Computed values

Compound  Symmetry  System  Theory  Remark  Result  experiment
double perovskite CaHe2ZrF6(110) surface  -  12.1 Å slab  r2SCAN meta-GGA  -  conduction band minimum below the vacuum level 2.8 eV  -
Ga6Cd3ZnLi2Ba3  C2, #5  -  SOGGA11  doubtful: it includes the strain energy of another functional's geometry  mixing enthalpy with respect to Imm2 BaZnCdGa2 and Imm2 BaLiCdGa2 -0.442 meV atom⁻¹  -
phi-Al10Mn3  -  Mn-site Co (Co_Mn), 1/6 substitution  PET-OMat-S (machine-learned potential)  -  energy of substitution -0.4 eV  -
Rh5Y2P2  P4/mmm, #123  P-site Se (Se_P), 1/8 substitution  mBEEF  -  mean density of states in a window of roughly ±0.4 eV centred on EF 0.422 states/eV per atom  -
Ga2SeS  P2/m, #10  -  r2SCAN+D3(BJ)  -  mean atomic volume 23 Å³ per atom  -
Hf2ScN3  P-3m1, #164  -  DFT (PBEsol)  -  mean atomic volume 11 Å³ per atom  -
Cd4Se3Te  Amm2, #38  neutral vacancy on the Cd sublattice (V_Cd) (next to 4 Se), 32-atom supercell, elemental reference states  DFT (PBEsol)  -  energy of formation 3.1 eV  -
BaCuO4  P-1  -  GAM  doubtful  mean electronic dielectric constant ε∞ 7.096; direction-averaged n(0) 2.664  -
TaN  P-62m, #189  -  HSE06 hybrid DFT  -  calculated E_gap 0.0 eV  band gap 0 eV (ε, hexagonal, a metal, no gap)
Sc8InS4  I4/m  neutral S vacancy, 26-atom cell, from the pure elements  r2SCAN+rVV10  doubtful: it includes the strain energy of another functional's geometry  energy of formation 4.8 eV  -
SrRhGa3  I4mm  (100) surface, 13.0 Å film  WC  doubtful: the cell's symmetry or starting geometry may have kept it from a lower structure  electron work function 3.5 eV  -
AlAg2(100) surface  P4/nmm, #129  4.3 Å slab  HSE06 hybrid DFT  -  calculated E_gap 0.0 eV  -
Al2Rh3Mo  P4/mmm, #123  Rh-site Ni (Ni_Rh) (13-fold site), 1/12 substitution  HSE06 hybrid DFT  -  energy of substitution 1.2 eV  -
WV4Zr  F-43m, #216  neutral vacancy on the Zr sublattice (v_Zr), 24-atom supercell  r2SCAN meta-GGA  -  mean density of states in a window of roughly ±0.4 eV centred on EF 1.269 states/eV per atom  -
AlGaPd  I4mm, #107  -  r2SCAN+D3(BJ)-ATM  -  mean density of states in a window of roughly ±0.2 eV centred on EF 0.222 states/eV per atom; Fermi-surface average of vF 10.63 10⁵ m/s  -
Al6InSb7  R3m, #160  Sb-site Si (Si_Sb) (site 2 of 7), Si doping level: 3.57%  r2SCAN meta-GGA  -  length of lattice vector a 4.386 angstrom; lattice parameter c 75.56 angstrom; average distance from the impurity site to the 4 nearest atoms 2.480 angstrom; relative change in mean atomic volume -0.896 %  -
Mo4W2Ta(110) surface  I4mm, #107  11.1 Å slab  r2SCAN meta-GGA  doubtful  mean density of states in a window of roughly ±0.2 eV centred on EF 0.674 states/eV per atom  -
perovskite SnSrO3  Pnma, #62  Sr-site Lu (Lu_Sr), 1/8 substitution  r2SCAN meta-GGA  -  energy of substitution 0.1 eV  -
stannite ZnCu2GeS4  I-42m, #121  Zn-site Ni (Ni_Zn), 1/4 substitution  r2SCAN meta-GGA  doubtful: the moment doesn't fit the electron count, so bands are partly filled on this k-mesh  calculated energy separation between the highest filled and lowest empty states 0.000 eV  -
CdZnCo8Si6  R3, #146  -  TM  -  net spin moment 0.3 μ_B/atom  -
AlNbC(110) surface  P4/nmm, #129  11.1 Å slab  r2SCAN+rVV10  -  electron work function 3.8 eV  -
α-Co  P63/mmc, #194  substitutional Sc dopant (Sc_Co), 1/36 substitution  DFT (PBEsol)  -  mean density of states in a window of roughly ±0.4 eV centred on EF 1.002 states/eV per atom; spin polarisation near the Fermi level -47.09 %; net μ_spin per cell 53.92 μB; maximum site-projected spin moment 1.673 μB  -
Ti2WC2Si  P3m1, #156  Ti-site Mn (Mn_Ti) (site 3 of 4), 1/16 substitution  r2SCAN+rVV10  doubtful: the cells may differ in a second way, such as a distortion that only some of them made, so their differences needn't come from the stated change  energy of substitution 1.8 eV  -
Cd5Se4Te  I-4, #82  -  r2SCAN meta-GGA  -  mean atomic volume 30 Å³ per atom  -